First-principles data

r²SCAN+rVV10 run on amorphous SiO2 with 4.1 OH per nm², etch step (*O)Si(OH)3 + H2O(g) + H2O(g) → *OH + H2O(g) + Si(OH)4(g) (H2O breaking the last Si-O back bond, with a second H2O as the proton's relay; once the site has reacted with 1 H2O), at a site where one Si atom starts bonded to O at 1.61, O at 1.62, O at 1.63, O at 1.64 Å, 1.45 nm² cell (remark: one patch of a glass that a learned potential made; one site of one small amorphous model; the surface is metastable, as it has a lower form) finished: new oxygen–hydrogen bond length in the product = 0.96 Å